* iron monoaluminide (FeAl) (space group Pm3̄m, no. 221), fully relaxed (112)[1̄1̄1] shear deformation: r2SCAN (remark: a lower, probably false magnetic state was set aside; run without spin, though a magnetic state lies lower at the highest stress; past the first instability in r2SCAN) length of the most stretched Fe–Fe bond at 26.2% shear strain 3.308 angstrom, length of the most stretched Fe–Fe bond at 27.1% shear strain 3.324 angstrom, length of the most stretched Fe–Fe bond at 28% shear strain 3.342 angstrom